Simulation summary

[HSE06 (partly with r2SCAN force constants) + T-matrix and Boltzmann transport] 3C-SiC in F-43m, carbon-site nitrogen, [defect] = 1×10²⁰ cm⁻³, q = +1, ignoring scattering from mobile carriers (remark: the same calculation in r2SCAN missed its lab check on dopants that give free carriers; the defect's scattering is probably a little low; the change in the bonds probably reaches beyond the atoms calculated): suppression of the phonon thermal conductivity at 300 K = 4.0 %, added lattice thermal resistivity Δ(1/κL) at 300 K = 0.078 m K/kW